Computed values

Q: What does PBEsol give for VMoS2Se2 in P-6m2?
A: The net spin moment is 0.11 μB/atom.

Q: What does HSE06@PBE give for PbS2O5 in P2_1/c (+2% equibiaxial strain in (001))?
A: The calculated minimum direct energy gap is 5.003 eV.

Q: What does LDA give for In4Se3S in P3m1?
A: The electron band mass is 0.07 m_e.

Q: What does TASK give for NiPSe3 in R3 (+0.75% biaxial strain in the (0001) plane)?
A: The net spin moment is 0.00 μB/atom.